Ba2AlNbS6 (R-3m)
functional: r²SCAN
formation enthalpy: -1.67 eV atom⁻¹

cobalt gallium chromium sulfide (CoGaCr4S8) (F-43m)
functional: r²SCAN
formation enthalpy: -0.97 eV atom⁻¹

TiPtAl intermetallic (P63/mmc)
functional: r²SCAN
formation enthalpy: -0.98 eV atom⁻¹

francium nickel fluoride (Fr3Ni2F7) (I4/mmm)
functional: r²SCAN+U
formation enthalpy: -2.58 eV atom⁻¹